DFT results

[r²SCAN+rVV10] hydroxylated (0001) slab of wurtzite ZnO (bridging OH: 5.6 nm⁻²), In atom (in C4H10In; bonded to 2 C, and to 2 O of the surface) of the adsorbed product of the step O-H* + InEt3 → O-InEt2* + C2H6, at a coverage of 0.92/nm² (remark: the slab has an unscreened polarization field; the product may have lower forms): shortest In–C bond length = 2.18 angstrom, largest bond length d(In–C) = 2.19 angstrom, distance from In to the nearest surface O atom = 2.12 angstrom, longest In–O(surf) bond length = 2.18 angstrom, vertical offset Δz from the highest non-H atom of the pre-adsorption surface = 1.6 angstrom